Calculated properties

C14H24Ge2 (#12) was studied in mTASK (remark: doubtful), where its me* equals 3.91 m₀.
Within DFT-LDA, carbon dioxide (CO2) (#136) (pressure: 1 GPa) is found to have a me* of 2.47 m₀.
Within r²SCAN, Br6SnTl2 (#225) is found to have a me* of 0.32 m₀.
Mg2O7Ta2 (#12) (uniaxial [100] strain of -1.5%) was studied in rev-vdW-DF2, where its me* equals 1.78 m₀.